First-principles data

Q: What does r²SCAN-D4/SMD//B3LYP-D4 give for H3O⁺-assisted hydrolysis of Cd(OH)(H2O)2–SeH (a cluster mimicking CdSe) at the Cd–Se bond in water (explicit solvation by 3 extra waters, 1 molar etchant, hydrolytic mechanism) (remark: this method missed its lab check; a structure keeps a stray imaginary mode; the metal has fewer neighbors than in many solids, so may react far more easily than its film; the metal may hold too few waters; ωB97M-V's barriers on metals are below measured ones)?
A: The Gibbs energy barrier at 25 °C (largest rise from the reactants or any minimum reached first) is 48.7 kJ/mol and the log10 of the Eyring rate per bond in s⁻¹ (25 °C, 1 mol/L of etchant) is 4.3.